Computed values

rVV10 predicts that zirconium replacing indium (Zr_In) (site 1 of 2) in epsilon-indium(II) selenide (1-in-16 replacement) (remark: doubtful: the moment doesn't fit the electron count, so bands are partly filled on this k-mesh) has a net spin magnetic moment per cell of 0.778 μB and a max. atomic spin moment ms of 0.263 μB.
GAM gives nickel replacing tin (Ni_Sn) in chalcopyrite zinc tin diphosphide (I-42d) (1-in-10 replacement) a net spin magnetic moment per cell of 2 μB and a max. atomic spin moment ms of 0.859 μB.
r2SCAN predicts that arsenic replacing tellurium (As_Te) (site 2 of 3) in Cd3SeTe2 (C222) (12.5% As doping) (remark: doubtful) has a net spin magnetic moment per cell of 0.222 μB and a max. atomic spin moment ms of 0.092 μB.
r2SCAN gives selenium replacing nitrogen (Se_N) in CuBC4N4 (copper(I) tetracyanoborate) (P-43m) (12.5% Se doping) a net spin magnetic moment per cell of 1 μB and a max. atomic spin moment ms of 0.379 μB.
MS1 predicts that hexagonal gadolinium sesquioxide (P-3m1) has a net spin magnetic moment per cell of 84 μB and a max. atomic spin moment ms of 6.822 μB.
LDA gives silicon replacing boron (Si_B) in CaB2N4H16 (C2/m) (1-in-6 replacement) a net spin magnetic moment per cell of 1 μB and a max. atomic spin moment ms of 0.075 μB.
WC predicts that a neutral Zn vacancy in ZnIn2Se4 (P-42m) (28-atom cell) has a net spin magnetic moment per cell of 2 μB and a max. atomic spin moment ms of 0.202 μB.
PBEsol predicts that a neutral germanium vacancy defect (Vac_Ge) in Cs2GeAs2 (Ibam) (30-atom simulation cell) (remark: doubtful: the moment doesn't fit the electron count, so bands are partly filled on this k-mesh) has a net spin magnetic moment per cell of 3.828 μB and a max. atomic spin moment ms of 0.397 μB.
r2SCAN predicts that a neutral Cd vacancy in KCdCO3F (P-6c2) (42-atom cell) (remark: doubtful: the moment doesn't fit the electron count, so bands are partly filled on this k-mesh) has a net spin magnetic moment per cell of 1.351 μB and a max. atomic spin moment ms of 0.144 μB.
BEEF-vdW gives a neutral indium vacancy defect (Vac_In) (site 1 of 2) in ordered In0.4Ga0.6P0.8Sb0.2 (P1) (30-atom simulation cell) (remark: doubtful) a net spin magnetic moment per cell of 1.001 μB.
SOGGA gives a neutral molybdenum vacancy defect (Va_Mo) (site 1 of 2) in Mo3VTe8 (P-6m2) (36-atom simulation cell) (remark: doubtful) a net spin magnetic moment per cell of 3.001 μB.
PBEsol+D3(BJ) gives As substituting for Se (next to 1 Cd and 3 Mg) in MgCdZnSe3 (P3m1) (1 in 12) (remark: doubtful: the moment doesn't fit the electron count, so bands are partly filled on this k-mesh) a net spin magnetic moment per cell of 0.742 μB and a max. atomic spin moment ms of 0.210 μB.
r2SCAN predicts that beryllium replacing tin (Be_Sn) in Cu2ZnSnS4 (copper zinc tin sulphide) (I-4) (1-in-4 replacement) (remark: doubtful: the moment doesn't fit the electron count, so bands are partly filled on this k-mesh) has a net spin magnetic moment per cell of 1.038 μB and a max. atomic spin moment ms of 0.128 μB.
r2SCAN gives germanium replacing niobium (Ge_Nb) in zeta-diniobium pentoxide (1-in-8 replacement) a net spin magnetic moment per cell of 1 μB and a max. atomic spin moment ms of 0.748 μB.
HSE06 predicts that fluorine replacing oxygen (F_O) (4-fold site) in M-gadolinium orthotantalate (12.5% F doping) (remark: doubtful: the run may have ended in a false, metastable or unconverged electronic or spin state) has a net spin magnetic moment per cell of 13 μB.
PBEsol gives a neutral N vacancy (site 6 of 8) in SnGe2Si3N8 (Pm) (28-atom cell) (remark: doubtful) a net spin magnetic moment per cell of 0.494 μB and a max. atomic spin moment ms of 0.059 μB.
vdW-DF2 predicts that a neutral indium antisite on the arsenic site (In_As) (site 1 of 5) in In4Al2As5Sb (P3m1) (36-atom simulation cell) has a net spin magnetic moment per cell of 0.000 μB and a max. atomic spin moment ms of 0.000 μB.
PBEsol predicts that copper replacing tin (Cu_Sn) in tetragonal rutile tin(IV) oxide (1-in-8 replacement) (remark: doubtful: the moment doesn't fit the electron count, so bands are partly filled on this k-mesh) has a net spin magnetic moment per cell of 0.532 μB and a max. atomic spin moment ms of 0.212 μB.
WC gives scandium replacing hafnium (Sc_Hf) in HfSnO4 (I-4m2) (1-in-5 replacement) a net spin magnetic moment per cell of 1 μB and a max. atomic spin moment ms of 0.121 μB.
PBEsol gives Ca substituting for W in BaWO4 (C2/c) (1 in 4) a net spin magnetic moment per cell of 0.000 μB and a max. atomic spin moment ms of 0.842 μB.
PBEsol predicts that a neutral arsenic antisite on the iron site (As_Fe) in filled skutterudite PrFe4As12 (34-atom simulation cell) (remark: doubtful) has a net spin magnetic moment per cell of 4.604 μB and a max. atomic spin moment ms of 2.111 μB.
LDA gives a neutral bismuth antisite on the sulfur site (Bi_S) (site 2 of 3) in a sheet of Bi5SbS3Te6 (30-atom simulation cell) (remark: doubtful) a net spin magnetic moment per cell of 0.000 μB and a max. atomic spin moment ms of 0.000 μB.
r2SCAN+rVV10 gives Hf substituting for Ta in TaMnPt2 (P4/mmm) (1 in 8) a net spin magnetic moment per cell of 16.73 μB and a max. atomic spin moment ms of 3.150 μB.
r2SCAN+D3(BJ) gives a neutral gallium vacancy defect (Vac_Ga) (site 5 of 8) in ordered GaTe0.375Se0.375S0.25 (Cm) (32-atom simulation cell) (remark: doubtful) a net spin magnetic moment per cell of 0.224 μB and a max. atomic spin moment ms of 0.043 μB.